According to HSE06, La substituting for Sr in SrAu4Sn [F-43m] (1 in 4) (remark: doubtful: it includes the strain energy of another functional's geometry) has a substitution energy of -0.71 eV.

According to r²SCAN, CsRb3Te2Cl8Br4 [#115] has an average electron effective mass of 0.55 m0.

At the r²SCAN+rVV10+SOC level, the (110) surface of IrPtGe4 [I41/amd] (4.2 Å film) shows a near-Fermi-level density of states (DOS, window half-width ≈ 0.2 eV) of 0.427 states/eV per atom.

According to HSE06, a neutral C vacancy (site 3 of 3) in HfNb5C3N3 [P3m1] (48-atom cell, from the pure elements) (remark: doubtful: it includes the strain energy of another functional's geometry) has a defect formation energy of 1.25 eV.

At the GGA-PBEsol level, RbSc2F7 [#65] shows a ΔEf of -3.78 eV/atom.

According to r²SCAN+D3(BJ)-ATM, orthorhombic perovskite YGaO3 has a cell volume per atom of 10.9 A^3/atom.

At the LDA level, LiNi2P2 [#139] shows a near-Fermi-level density of states (DOS, window half-width ≈ 0.4 eV) of 0.507 states/eV per atom.

At the r²SCAN level, TiW4Si10 [#139] shows a ΔEf of -0.33 eV/atom.

According to WC, A15 Cr3Pt [#223] has a near-Fermi-level density of states (DOS, window half-width ≈ 0.4 eV) of 1.394 states/eV per atom.

According to BLYP, Ti4IrCo(101) [#123] (film 11.5 angstroms in thickness) (remark: doubtful: it includes the strain energy of another functional's geometry) has a surface energy of 1.90 J m-2.

According to r²SCAN, the (100) surface of In3Ga2As3Sb2 [Imm2] (8.6 Å film) has a conduction band minimum below the vacuum level of 3.93 eV.

At the HSE06 level, the Ta_Np defect (next to 4 O and 2 S) in Np4SO3 [#221] (12.5% Ta doping) shows a total magnetic moment per cell of 28.26 Bohr magnetons and a highest spin moment of any atom of 3.475 Bohr magnetons.